Calculated properties

With r2SCAN, we obtain for the Al1 Cu1 Mg2 Se4(120) surface [Pmn2₁, orthorhombic] a surface energy of 0.45 J/m2.
With r2SCAN+rVV10, we obtain for the (101) surface of Ag2HgSiTe4 [I-42m] a surface energy of 0.36 J/m2.
Calculations on the Ag3 Sb1 Te3(101̄1) surface [R3̄, rhombohedral] with r2SCAN+rVV10 yield a surface energy of 0.38 J/m2.
Calculations on the Ag2 Cd1 Ge1 Te4(001) surface [I4̄2m, tetragonal] with r2SCAN yield a surface energy of 0.22 J/m2.
Calculations on the (112) surface of Ba2BiNbO6 [C2/m] with r2SCAN+rVV10 yield a surface energy of 0.84 J/m2.
Calculations on the (10-11) surface of BaTa2O6 [P-31m] with r2SCAN yield a surface energy of 0.70 J/m2.
Calculations on the Ge6 Hf1 Mn6(202̄1) surface [P6/mmm, hexagonal] with r2SCAN yield a surface energy of 1.53 J/m2.
With r2SCAN, we obtain for the (10-16) surface of BiSc3Te2 [P63/mmc] a surface energy of 0.78 J/m2.
Calculations on the Ba1 Bi1 Pd2(001) surface [Pmmn, orthorhombic] with r2SCAN yield a surface energy of 0.49 J/m2.
Calculations on the Be1 Ca2 N2(100) surface [P2₁/c, monoclinic] with r2SCAN yield a surface energy of 0.92 J/m2.
Calculations on the H4 Sr1 Zn1(112) surface [I4₁/a, tetragonal] with r2SCAN yield a surface energy of 0.40 J/m2.
Calculations on the ordered Cd₀.₂Zn₀.₈Te(130) surface [I4̄, tetragonal] with r2SCAN+rVV10 yield a surface energy of 0.54 J/m2.
With r2SCAN, we obtain for the (112) surface of Ni4SnAs3 [Imm2] (no spin) a surface energy of 1.01 J/m2.
With r2SCAN, we obtain for the Si1 Zr3(510) surface [P4₂/n, tetragonal] a surface energy of 1.94 J/m2.
With r2SCAN, we obtain for the O1 Ti2 Zr1(100) surface [Cc, monoclinic] a surface energy of 2.02 J/m2.
With r2SCAN, we obtain for the Hf3 N4 Sc2(312̄) surface [C2/m, monoclinic] a surface energy of 1.54 J/m2.
Calculations on the Cd1 In1 Sb1 Te1(100) surface [Pca2₁, orthorhombic] with r2SCAN+rVV10 yield a surface energy of 0.41 J/m2.
Calculations on the rhombohedral trinickel diselenide(112̄3) surface [R32, rhombohedral] (ISPIN = 1) with r2SCAN yield a surface energy of 0.79 J/m2.
With r2SCAN+rVV10, we obtain for the Bi1 S3 Te1(111̄) surface [P2₁/m, monoclinic] a surface energy of 0.03 J/m2.
Calculations on the As1 Be1 P1 Sn1(223̄) surface [Cc, monoclinic] with r2SCAN yield a surface energy of 0.94 J/m2.
Calculations on the clathrate-I Na₄Si₂₃(110) surface with r2SCAN yield a surface energy of 0.87 J/m2.
Calculations on the Nd1 Sc1 Si1(001) surface [I4/mmm, tetragonal] with r2SCAN+rVV10 yield a surface energy of 0.92 J/m2.
Calculations on the tetragonal sodium tantalate(100) surface [P4/mbm, tetragonal] with r2SCAN yield a surface energy of 1.21 J/m2.
Calculations on the Ga2 Sm2 Te1(011̄8) surface [R3̄m, rhombohedral] with r2SCAN+rVV10 yield a surface energy of 1.16 J/m2.